Simulation summary

Q: What does r2SCAN+rVV10 give for a surface O atom (bonded to Si, and to Si of the adsorbate; accepting an H bond from O; 0.2 Å below the adsorbate-free surface's top heavy atom) beside the adsorbed product of the step O-H* + SiH3(NiPr2) → O-SiH3* + HNiPr2 on α-quartz SiO2(10-10) surface with vicinal silanols at 7.6 per square nanometre (at a coverage of 0.76/nm²) (remark: the product may have lower forms)?
A: The bond length O-Si is 1.63 Å, the bond length O-Si (to the adsorbate) is 1.67 Å and the hydrogen-bond length from H to its acceptor (accepted from O) is 1.78 Å.